First-principles data

compound & space group & functional & remark & net spin moment [μ_B/atom] \\
\hline
MgCoGa$_{5}$ & #123 & DFT (r2SCAN) & - & 0.00 \\
Nb$_{4}$VGeB$_{2}$ & #140 & DFT (r2SCAN) & - & 0.00 \\
CrTeBr & P3m1 & r2SCAN+rVV10 & the magnetic order is undecided & 1.00 \\
Ti$_{6}$IrGe & #200 & DFT (r2SCAN) & the magnetic order is undecided & 0.10 \\
Bi2Si2O7 & P-1 & DFT (r2SCAN) & - & 0.00 \\
Pt$_{5}$In$_{4}$Al$_{2}$ & #156 & DFT (r2SCAN) & - & 0.00 \\
PbReO4F & P21 & r2SCAN+rVV10 & - & 0.00 \\
Mn$_{2}$TiVO$_{6}$ & #7 & DFT (r2SCAN) & the magnetic order is undecided & 0.10 \\
Cs$_{2}$LiBi & #63 & r2SCAN+rVV10 & - & 0.00 \\
MnVO$_{4}$ & #13 & DFT (r2SCAN) & - & 0.67 \\
Ba$_{3}$Ge$_{15}$Si$_{8}$ & #161 & DFT (r2SCAN) & - & 0.00 \\
CuBe$_{2}$AlSe$_{4}$ & #121 & DFT (r2SCAN) & - & 0.00 \\
Na$_{2}$AgPbF$_{8}$ & #75 & DFT (r2SCAN) & - & 0.00 \\
Li2Hg3S4 & Cm & r2SCAN+rVV10 & - & 0.00 \\
NiIr$_{5}$Si$_{2}$ & #42 & DFT (r2SCAN) & - & 0.15 \\
BaMnBiSb & #139 & DFT (r2SCAN) & - & 0.00 \\
Li$_{2}$Co$_{3}$MnO$_{6}$ & #12 & r2SCAN+U & - & 1.00 \\
HgO & #40 & rev-vdW-DF2 & - & 0.00 \\
ReRhSi & Pnma & DFT (r2SCAN) & - & 0.00 \\
K$_{2}$Ag$_{2}$F$_{5}$ & #11 & DFT (r2SCAN) & - & 0.00 \\
K$_{2}$Cu$_{3}$InS$_{4}$ & #21 & DFT (PBE) & - & 0.00 \\
SrHgO2 & R-3m & hybrid DFT (HSE06) & - & 0.00 \\
ThRuAl$_{2}$ & #63 & DFT (r2SCAN) & - & 0.00 \\
Bi4Te3Se3 & Pmn21 & r2SCAN+rVV10 & - & 0.00 \\